Calculated properties

HSE06 hybrid DFT run on BiCuS2 in Cmc2_1 finished: calculated band gap Eg = 1.29 eV [measured: BiCuS2 (Pnma): band gap 1.65 eV (approximate value)]
HSE06 hybrid DFT run on LuBi2O4I in P4/mmm finished: calculated band gap Eg = 2.35 eV